Simulation summary

Calculations on M-LiO8Ta3 with r²SCAN yield a mean Bader charge on lithium atoms of 0.92 e, a mean Bader charge on tantalum atoms of 3.04 e and a mean Bader charge on oxygen atoms of -1.25 e.

Calculations on rhombohedral ordered Mg0.5Hg0.5S (space group R3m, #160) with r²SCAN yield a mean Bader charge on magnesium atoms of 1.68 e, a mean Bader charge on mercury atoms of 0.58 e and a mean Bader charge on sulfur atoms of -1.13 e.

With r²SCAN, we obtain for CaLaON (space group Pmma) a mean atomic volume of 19.1 Å³ per atom.

With r2SCAN+rVV10, we obtain for tetragonal Ba4InTe5 (space group I4, #79) a bulk elastic modulus of 31 GPa.

With r2SCAN+U, we obtain for monoclinic Fe3O13P3Pb (space group P2_1/m, #11) an average volume of lead atoms by Bader partitioning of 20.9 Å³, an average volume of iron atoms by Bader partitioning of 8.2 Å³, an average volume of phosphorus atoms by Bader partitioning of 2.8 Å³ and an average volume of oxygen atoms by Bader partitioning of 15.0 Å³.

With r2SCAN+rVV10, we obtain for monoclinic BaCl4CuRb (space group P2_1/m, #11) an occupation n_3p per Cl atom of 5.7 and a barycentre of the filled part of the Cl 3p band referenced to the valence band edge E_v of -3.63 eV.

With r2SCAN+rVV10, we obtain for Ge2SiAs3 (space group C2/m) a stiffness coefficient c11 of 40.8 GPa, a stiffness coefficient c12 of 28.8 GPa, a stiffness coefficient c13 of 17.3 GPa, a stiffness coefficient c22 of 142 GPa, a stiffness coefficient c23 of 12.7 GPa and a stiffness coefficient c33 of 97.5 GPa.

With r²SCAN, we obtain for tetragonal HfMgSb (space group P4/nmm, #129) an unscreened Drude plasma energy of 3.18 eV, a smallest principal value of unscreened ħω_p of 1.08 eV, a position of the lowest plasmon resonance of 16.56 eV, a percentage of solar radiation absorbed by an opaque slab of 57 %, a T_vis of a 10 nm film of 24 % and a hyperbolic bandwidth of 0.41 eV.

Calculations on triclinic Br8Co2CsTl (space group P-1, #2) with r2SCAN+U+rVV10 yield a m_e* of 22.00 mₑ.

Calculations on monoclinic Rb2SSeSiTe (space group C2/m, #12) with r2SCAN+rVV10 yield a distance between the nearest silicon and sulfur atoms of 2.20 Å, a distance between the nearest silicon and selenium atoms of 2.22 Å, a distance between the nearest silicon and tellurium atoms of 2.46 Å and a distance between the nearest rubidium and selenium atoms of 3.44 Å.

Calculations on monoclinic As4Cu3H2K4O16 (space group P2_1/c, #14) with r²SCAN yield a distance between the nearest hydrogen and oxygen atoms of 1.04 Å, a distance between the nearest arsenic and oxygen atoms of 1.65 Å, a distance between the nearest copper and oxygen atoms of 1.87 Å and a distance between the nearest potassium and oxygen atoms of 2.64 Å.

With r²SCAN, we obtain for Sr2Pd4AuSb3 (space group P-4m2) a mean Bader charge on strontium atoms of 1.45 e, a mean Bader charge on palladium atoms of -0.57 e, a mean Bader charge on gold atoms of -0.50 e and a mean Bader charge on antimony atoms of -0.04 e.

With r2SCAN+rVV10, we obtain for tetragonal ordered Ag2Se0.5S0.5 (space group I4_1md, #109) an occupation n_4d per Ag atom of 9.8, a barycentre of the filled part of the Ag 4d band referenced to the valence band edge E_v of -4.02 eV, an occupation n_4p per Se atom of 4.9, a barycentre of the filled part of the Se 4p band referenced to the valence band edge E_v of -3.27 eV, an occupation n_3p per S atom of 4.9 and a barycentre of the filled part of the S 3p band referenced to the valence band edge E_v of -3.12 eV.

With r2SCAN shifted to the HSE06 gap, we obtain for monoclinic HfIrLi4O6 (space group C2, #5) a computed absorption onset relative to the band gap of 0.14 eV, an E_onset (direct absorption, α = 10/μm) of 2.54 eV, an absorption coefficient at 589 nm from direct transitions of 4.9 per μm and a limiting efficiency of a 0.5-micrometre-thick solar cell based on the direct absorption spectrum of 21.1 %.

With r2SCAN+U, we obtain for monoclinic B2Ca2CoO6 (space group C2/m, #12) an average volume of calcium atoms by Bader partitioning of 11.4 Å³, an average volume of cobalt atoms by Bader partitioning of 9.0 Å³, an average volume of boron atoms by Bader partitioning of 1.5 Å³ and an average volume of oxygen atoms by Bader partitioning of 13.3 Å³.

With r²SCAN, we obtain for cubic C3O9Y2 (space group I2_13, #199) a mean Bader charge on yttrium atoms of 2.35 e, a mean Bader charge on carbon atoms of 2.39 e and a mean Bader charge on oxygen atoms of -1.32 e.

With r²SCAN, we obtain for orthorhombic LiZnAsO4·H2O (space group Pna2_1, #33) a m_e* of 0.49 mₑ.

Calculations on triclinic C12H9BrN2O (space group P-1, #2) with r2SCAN+rVV10 yield an energy separation between the two highest valence bands of 0.14 eV.

With r²SCAN, we obtain for TaNbNi4Ir2 (space group Amm2) a mean atomic volume of 13.1 Å³ per atom.

Calculations on monoclinic Ce2PuRb3Te6 (space group C2/m, #12) with r2SCAN+rVV10 yield a m(Ce) of -1.04 μ_B and a m(Pu) of 4.98 μ_B.

With r2SCAN+rVV10 shifted to the HSE06 gap, we obtain for orthorhombic BeCs2S4Ti (space group Fddd, #70) an E_onset (direct absorption, α = 1/μm) of 3.50 eV, a computed absorption onset relative to the band gap of 0.30 eV, an E_onset (direct absorption, α = 10/μm) of 3.60 eV, an absorption coefficient at 589 nm from direct transitions of 0.00 per μm and a limiting efficiency of a 0.5-micrometre-thick solar cell based on the direct absorption spectrum of 1.8 %.

With r²SCAN, we obtain for DyTmO2(OH)2 (space group Pm) a mean atomic volume of 10.7 Å³ per atom.

With r2SCAN+rVV10, we obtain for triclinic C10H12S4 (space group P-1, #2) an electron density-of-states effective mass of 5.6 mₑ, an electron effective density of states (Nc) at room temperature of 3.4e+20 per cm³, a splitting between the lowest and second-lowest conduction bands of 0.67 eV, an effective mass (holes) of 1.7 mₑ, a hole density-of-states effective mass of 2.9 mₑ and a N_V (300 K) of 1.2e+20 per cm³.

Calculations on orthorhombic La3OS3 (space group Pnma, #62) with r²SCAN yield a net magnetization of 0.00 μB/atom.